First-principles data

Q: What does r²SCAN ΔSCF on r²SCAN+rVV10 geometries give for a surface Al atom (bonded to 3 O, and to F of the adsorbate; 0.6 Å above the adsorbate-free surface's top heavy atom) beside intact adsorbed MoF6 on clean α-Al2O3(0001) (surface coverage 0.73 nm⁻²) (remark: its lab check passed, but had no case like this; partly dissociated, with a bond stretched by over 18%; its calibration, in a metal, may not carry over; at best metastable, as a reacted form is lower; a bond of the surface opens)?
A: The E_B(Al 2p3/2) (adsorbate-free surface E_vac = 0, calibrated to one experimental line) is 79.49 eV.

Q: What does r²SCAN+rVV10//rev-vdW-DF2 give for solid Al(C4H14BN2)2H (C4H14BN2 has SMILES CN(C)[BH2-]N(C)C) (molecular crystal, space group Pnn2, 2 formula units per primitive cell, an ordered model of a disordered crystal) (remark: the same calculation in rev-vdW-DF2 missed its lab check on differences between like compounds)?
A: The static sublimation energy without vibrational contributions is 108.6 kJ/mol and the latent heat of sublimation at 298 K is 105.1 kJ/mol.

Task: estimate the r2SCAN result for interstitial B at the coincidence interface of tetragonal MoSi2(110) with Ti-terminated TiN(111) (one solute atom per 0.71 nm², matched at 4:9 surface cells, rotated by 0.1°, TiN strained by 0.9% and 0.6%) (remark: this method missed its lab check; an idealized interface, with no sites tried inside the TiN; the conductor would break within itself first).
Answer: Rice-Wang strengthening energy per solute atom (positive = strengthening, negative = embrittling), solute remaining on the MoSi2 surface 0.01 eV and segregation-induced change in W_sep per unit area (solute staying on the MoSi2 fracture surface) 0.00 J/m2

Q: What does PBEsol ΔSCF on r²SCAN geometries give for H at an interstitial site in α-SnO [No. 129] (charge +1, atom: O with 1 H at 0.99 Å and 3 Sn at 2.24 to 2.34 Å, 1.0 Å from the defect) (remark: such values missed their lab check)?
A: The O 1s core-electron binding energy shift (ΔCEBE) relative to the pristine lattice is 1.46 eV.

Q: What does CCSD(T)//ωB97X-D3(BJ) give for gaseous SiEtCl (name: chloro(ethyl)silicon) (remark: not checked against measurements)?
A: The ionization energy without geometry relaxation is 8.86 eV, the first adiabatic ionization energy is 8.44 eV, the vertical electron affinity is 0.68 eV and the vertical detachment energy (VDE) of the anion is 1.07 eV.

Q: What does r2SCAN give for an O vacancy–N complex near the amorphous Al2O3/bixbyite In2O3(001) interface (1.2 Å into the a-Al2O3 from interface 1) (remark: one site in one model; a lower structure may be missing; not checked against measurements)?
A: The E_b(N) at constant q = +2 (vs. free N atom, E_b > 0 means bound) is 1.68 eV, the N binding energy (relative to the isolated atom, positive means bound) with the electron chemical potential at the VBM of In2O3 (bixbyite) is 2.26 eV, the energy gain on capture of a neutral N atom from vacuum (Fermi level at the gap centre of In2O3 in the bixbyite structure, positive if exothermic) is 1.68 eV and the N binding energy E_b (free-atom reference, positive if bound, E_F at the bixbyite In2O3 CBM) is 2.67 eV.

Task: estimate the CCSD(T)//ωB97X-D3(BJ) result for the gas-phase dissociative electron attachment e⁻ + Ti(NEt2) → Ti + NEt2⁻ (remark: not checked against measurements; a ground state's spin is unsure).
Answer: thermochemical threshold at 0 K 2.12 eV

Q: What does r²SCAN+rVV10 give for MoCl5 adsorbed on a full inhibitor layer of aniline (bound by aniline → C6H6N* + H*; 1.4 per nm²) on dehydrated surface of amorphous SiO2 bearing strained, exposed Si centers and 1.4 free OH groups per square nanometer (1.45 nm² supercell) (remark: not checked against measurements; one patch of a glass that a learned potential made; the slab has a lower form)?
A: The adsorption energy of the intact molecule, negative when bound is -1.15 eV.

Q: What does harmonic transition-state theory on optB88-vdW//rev-vdW-DF2 give for CH3NC(CH3)NCH* → CH3NC(CH3)NC* + H* on Ru(0001) (remark: the same calculation in rev-vdW-DF2 missed its lab check on barriers)?
A: The log10(k_f/s⁻¹) at 200 °C is 7.4, the log10(k_f/s⁻¹) at 300 °C is 8.4, the log10(k_f/s⁻¹) at 400 °C is 9.1 and the log10 of the reverse rate coefficient in s⁻¹ per surface site at 300 °C, for unit coverages of the reacting species is 7.2.

Task: estimate the DD-PBE0 on HSE06 geometries result for the vacancy–N complex (V_Zn–N_O) in InGaZnO4 [No. 10] (Ga and Zn ordered in rows, charge -2, spin 1/2, on the O site with 2 Ga and 2 Zn at a mean 2.03 Å, about Cs symmetry, nucleus: O with 1 Zn at 2.13 Å and 3 In at 2.14 Å, 2.9 Å from the atom with the most spin).
Answer: ¹⁷O isotropic hyperfine coupling constant -6.69 MHz, b(¹⁷O) in A∥ = a + 2b -2.88 MHz, ¹⁷O quadrupolar coupling constant C_Q 1.24 MHz and Voronoi spin population of the atom 0.014 electrons

Q: What does RPBE give for Al self-interstitial diffusion along the Σ5(310)[001] symmetric tilt grain boundary of CsCl-type RuAl (remark: not checked against measurements; the defect's lowest form includes an antisite, and might come apart)?
A: The E_seg relative to the same defect in bulk RuAl (negative = bound) is -4.04 eV.

Q: What does transition-state theory on rev-vdW-DF2//r²SCAN+rVV10 give for MoF6 adsorbed on a full inhibitor layer of pyridine (bound by pyridine → C5H4N* + ½ H2; 4.5 per nm²) on clean TiN(100) (1.78 nm² supercell) (remark: not checked against measurements; each molecule is taken to wait as the bound ion; its electronic state is in doubt; the adsorbed precursor is ionized, so this holds only at about one per cell; with estimated vibrations)?
A: The molecular desorption activation energy from the local Arrhenius slope at 400 °C is 1.75 eV, the log10 of the rate constant for non-dissociative desorption in s⁻¹ at 250 °C is -1.6, the log10 of the rate constant for non-dissociative desorption in s⁻¹ at 400 °C is 2.2 and the log10 of the rate constant for non-dissociative desorption in s⁻¹ at 550 °C is 4.6.

Task: estimate the HSE06 ΔSCF on r²SCAN geometries result for an O atom (neighbours Ga at 1.86 Å (which has 4 O), Zn at 1.94 Å (4 O), In at 2.21 Å (5 O); 2.61 Å from the defect) at an O vacancy (charge +2; the missing O was bonded to 2 In and 2 Zn; nearest metals Zn at 2.4 Å, In at 2.4 Å, In at 2.4 Å, Zn at 2.9 Å and Zn at 3.4 Å) in amorphous mixed oxide of indium, gallium and zinc in the atomic proportions 1:1:4 (remark: not checked against measurements; a learned potential made the glass; without the cell's charged background, about 0.2 eV higher per unit of positive charge).
Answer: O 1s binding energy relative to the average for oxygen in the defect-free film 0.65 eV

Q: What does optB88-vdW//rev-vdW-DF2 give for Cl atom transfer from adsorbed TaCl5 to the Si-terminated TaSi2(10-12) surface, leaving TaCl4* (remark: the same calculation in rev-vdW-DF2 missed its lab check)?
A: The E_a from the adsorbed reactant is 0.27 eV and the transition-state level on the energy profile, with the gas-phase reactant as zero is -1.39 eV.

Task: estimate the B2GP-PLYP-D3(BJ)//ωB97X-D3(BJ) result for gaseous PH2F (name: fluorophosphine) (remark: not checked against measurements; the ion is at best metastable).
Answer: adiabatic electron affinity -0.46 eV and vertical detachment energy (VDE) of the anion 0.72 eV

Q: What does RPBE//rev-vdW-DF2 give for Rh(CH3)(PF3)2* → Rh(PF3)2* + CH3* on Al/Rh-terminated RhAl(110) (remark: this method puts whole depositions too far uphill)?
A: The reaction energy at infinite separation of the adsorbed species is -0.57 eV.

Q: What does optB88-vdW//rev-vdW-DF2 give for the formation of HF* and Al* from AlF* and H* on Rh(211) (remark: the same calculation in rev-vdW-DF2 missed its lab check)?
A: The ΔE‡ from the separately adsorbed reactants is 1.92 eV.

Task: estimate the PBEsol (partly with r²SCAN force constants) + T-matrix and Boltzmann transport result for a Ta atom occupying a C lattice site in 3C-SiC (1E20 defects/cm3 of charge +1, Ta relaxes away from the ideal site, phonon scattering by carriers not included) (remark: the same calculation in r2SCAN missed its lab check on dopants that give free carriers; the defect's scattering is probably a little low; may not be converged in the phonon mesh; from a small supercell, whose images affect the defect strongly).
Answer: drop in κ_lat at T = 300 K 76 % and increase in thermal resistivity at 300 K 6.4 m K/kW

Task: estimate the r²SCAN-D4//ωB97X-D3(BJ) result for the gas-phase ion-pair formation e⁻ + WCl5(NEtMe) → WCl5⁻ + NEtMe⁺ (rearranged) + e⁻ (remark: not checked against measurements).
Answer: thermochemical threshold at 0 K 4.46 eV

Task: estimate the r²SCAN+rVV10 result for a ferroelectric Pca2_1 Hf0.5Zr0.5O2(001) film sandwiched between W(110) electrodes under short-circuit conditions (8 cation planes thick, ordered alloy, bcc W strained to fit the film, abrupt single-domain model, polarization counted from cubic fluorite, with 1/2 O added for each outermost cation at its top interface, polarized away from the top interface, at the interface that the polarization points away from) (remark: not checked against measurements).
Answer: distance between the film's outermost cation plane and the first electrode plane 3.02 Å, buckling of the interfacial electrode plane 0.22 Å, Bader charge summed over the near half of the electrode, per interface area 6.63 e/nm², avg. Bader charge, outermost film O -1.23 e and height of the film's outermost O atom relative to its last cation plane 1.77 Å

Task: estimate the HSE06 on r²SCAN+rVV10 geometries result for GaN (wurtzite), La content 16.7% of cation sites (zero pressure, single Ga40La8N48 SQS realization, lowest switching path found with all atoms free to move independently, 48 f.u.) (remark: not checked against measurements).
Answer: ferroelectric switching barrier 56.5 meV per formula unit

Task: estimate the r²SCAN with HSE06 band edges result for Sc on Ce's site in ceria (CeO2) [Fm-3m] (remark: a further charge may be stable; this method missed its lab check).
Answer: upper limit of the stable charge-state range 2 e and minimum stable charge state -1 e

Q: What does r²SCAN+rVV10 + transition-state theory with a kT/h prefactor give for regular zinc-oxygen bond near the interface of amorphous Al2O3 on amorphous InGaZn4O7 (0.1 Å into the amorphous InGaZn4O7 from interface 2, total charge 0, reaction: Zn-O + H2 → Zn-H + H-O) (remark: one path at one site in one model; not checked against measurements)?
A: The order of magnitude, log10(k/s⁻¹), of the forward rate with zero-point vibrational energy correction at 125 °C is 2.0, the order of magnitude, log10(k/s⁻¹), of the forward rate with zero-point vibrational energy correction at 400 °C is 6.7, the log10 of the reverse-reaction rate per second with zero-point vibrational energy correction, 125 °C is 2.1 and the log10 of the reverse-reaction rate per second with zero-point vibrational energy correction, 400 °C is 6.7.

Q: What does r²SCAN+rVV10 on rev-vdW-DF2 geometries give for an ordered monolayer of the carboxylic acid C12H24O2 (R-COOH → RCOO* + H*, R = undecyl, H* on a surface anion) on bare (-111) surface of the monoclinic polymorph of HfO2 (molecules packed at 4.58 per nm², 2 to a cell) (remark: not checked against measurements)?
A: The energy of reaction per attached molecule starting from the unfunctionalised substrate and the gas (negative if downhill) is -3.12 eV.